Simulation summary

According to DFT-PBEsol, SrAg₂Se₂ in P-3m1, No. 164 (remark: without LO-TO splitting) has a highest optical phonon frequency at Γ of 166 cm^-1.

According to HSE12, Sc₃GeSe₂ in Immm, No. 71 (+3% uniaxial strain along [100]) (remark: without LO-TO splitting) has a highest optical phonon frequency at Γ of 266 cm^-1.